First-principles data

PBEsol+DMFT gives cobalt bismuth oxide (CoBiO) (R-3m) a max. long-lived d moment (PM state) of 2.795 μB and a max. d-shell μ_inst of 2.849 μB.

PET-OMat-S (machine-learned potential) gives W2RuCo intermetallic (P4/mmm) a G_VRH of 108.3 GPa, a VRH-averaged elastic modulus E of 287.8 GPa, a single-crystal elastic constant C11 of 347.9 GPa, a single-crystal elastic constant C12 of 258.2 GPa, a single-crystal elastic constant C13 of 227.2 GPa and a single-crystal elastic constant C33 of 392.0 GPa.

PET-OMAD-S (machine-learned potential) gives Ta6ZnAu intermetallic (P4/mmm) (remark: without LO-TO splitting) a top zone-centre optical mode of 185 cm-1.

vdW-DF3-opt1 gives F3Kr (P21/c) (at p = 0.5 GPa) a calculated minimum direct band gap of 2.591 eV.

r2SCAN+D3(BJ) predicts that Hf3PtSe8 (P-3m1) has a cell length a of 3.732 Å, a cell length c of 24.08 Å, a mass per unit volume of 7.786 g/cm3 and an average nearest-neighbor distance of 2.623 Å.

PET-OMat-S (machine-learned potential) predicts that vanadium tungsten boride (VWB2) (Amm2) has a formation enthalpy of -0.6 eV/atom.

DFT-r2SCAN predicts that potassium tantalum bromide (K2TaBr6) (Fm-3m) has a cell volume per atom of 32 Å³/atom.

SevenNet-l3i5 (machine-learned potential) predicts that cobalt germanide (Co7Ge) (Fm-3m) has a cell volume per atom of 11 Å³/atom.